r2SCAN+U and HSE06 gives Ba2Fe3O8Y (P4/mmm, #123) a static dielectric constant of 22.8.